Calculated properties

* initially bare m-WO3(001) after substitution of 2.8 O/nm² by 2 Cl per O removed, simulation cell with a 1.08 nm² cross-section parallel to the surface: r2SCAN+rVV10 vacuum-level shift ΔE_vac from the unmodified surface, with the slab-interior potential as reference 0.40 eV
* Si(100)-(2×1), with one NH2 and one H on each dimer, and every NH2 on the same side of the row, band of the wag of NH2 bonded to Si (2 modes per cell) at the reacting site after the step N-H* + HfCl4 → N-HfCl3* + HCl, 1.2 nm² cell: r2SCAN+rVV10 (remark: the product may have lower forms) intensity-weighted band center in the harmonic approximation 485 cm^-1, harmonic wavenumber ν̃ of the deuterated analogue (D instead of H) 400 cm^-1